Calculated properties

Compound	System	Theory	Total aluminum spin population [electrons]	Total lanthanum spin population [electrons]	Total oxygen spin population [electrons]
sapphire (aluminum oxide)	La substituting for Al, q = +1, S = 1/2, approximately C1 symmetry	HSE06	-0.01	0.03	0.98